Calculated properties

r2SCAN gives a neutral O vacancy (next to 2 Ti and 1 V) in TiVO4 in Pmc21 (24-atom cell) a mean outward relaxation of the nearest neighbours around the defect of 0.043 Å and a maximum host-atom displacement Δr_max of 0.750 Å.